aqueous conversion of [Ce(H2PO4)2(H2O)6]⁺ (square antiprismatic, doublet, ligand bound by 2 phosphoryl O, protonated at phosphoryl O ×4) to [Ce(H2PO4)2(H2O)7]⁺ (tricapped trigonal prismatic, doublet, ligand bound by 2 phosphoryl O, protonated at phosphoryl O ×4), balanced by liquid water; ligand, in any protonation state: phosphate | ωB97M-V/SMD//B3LYP-D4 with no outer waters (remark: not checked against measurements) | standard Gibbs energy change at 25 °C: 6.1 kJ/mol